As₂MoV (space group P-3m1), (10-10) surface, 5.7 Å thick film / DFT-LDA / work function: 5.0 eV